Simulation summary

KLaVO4 (space group P21/m) by r2SCAN+rVV10 => theoretical smallest direct band-gap energy E_g,dir 0.77 eV